Q: What does MS2 give for CdMgZn₂Se₄ (space group P3m1) (remark: doubtful: it includes the strain energy of another functional's geometry)?
A: The formation energy per atom is -0.79 eV/atom.

Task: estimate the PBEsol result for LaRhAs (space group I4₁md).
Answer: formation energy per atom -1.14 eV/atom

Task: estimate the PBEsol result for Ta₂SnSiC₄ (space group P3m1) (3/3 SL).
Answer: formation energy per atom 0.36 eV/atom

Task: estimate the r2SCAN result for TiWSeS (space group P3m1).
Answer: formation energy per atom -0.54 eV/atom

Task: estimate the PET-OMat-S+D3(BJ) (machine-learned potential) result for arsenic sulfoiodide (space group Pnma).
Answer: formation energy per atom -0.37 eV/atom

Q: What does MACE-MPA-0 (machine-learned potential) give for Ni2SnBi (space group P-3m1) (2 + 2 superlattice)?
A: The formation energy per atom is -0.12 eV/atom.

As measured, TiN (Fm-3m) has a formation enthalpy of -338 kJ/mol (cubic, 298 K).
Q: What does PBEsol give for rock-salt TiN (space group Fm-3m)?
A: The formation energy per atom is -1.93 eV/atom.

Task: estimate the PBE result for SrPdPt (space group P4̄m2) (2/2 SL).
Answer: formation energy per atom -0.74 eV/atom

Task: estimate the r2SCAN result for Ti₂PdZn (space group P4/mmm) (remark: doubtful: it includes the strain energy of another functional's geometry).
Answer: formation energy per atom -0.35 eV/atom

Task: estimate the PBE result for FeCoPdNi (space group Pmmm) (remark: doubtful: it includes the strain energy of another functional's geometry).
Answer: formation energy per atom -0.01 eV/atom

Q: What does PET-OMAD-S (machine-learned potential) give for ZnPb₄ (space group Ccce)?
A: The formation energy per atom is 0.08 eV/atom.

Q: What does SevenNet-l3i5+D3(BJ) (machine-learned potential) give for Ga₂InN₃ (space group P3m1)?
A: The formation energy per atom is -0.35 eV/atom.

Task: estimate the vdW-DF-cx result for In₂GaAlO₆ (space group R3) (remark: doubtful: it includes the strain energy of another functional's geometry).
Answer: formation energy per atom -2.14 eV/atom

Q: What does WC give for Zn₂SeS (space group Pmn2₁) (remark: doubtful: it includes the strain energy of another functional's geometry)?
A: The formation energy per atom is -0.73 eV/atom.

Task: estimate the r²SCAN+D3(BJ) result for a sheet of InGaTe₂.
Answer: formation energy per atom -0.35 eV/atom

Q: What does PBEsol give for In2Al2SbAsP2 (space group Pmm2) (1 + 1 superlattice)?
A: The formation energy per atom is -0.26 eV/atom.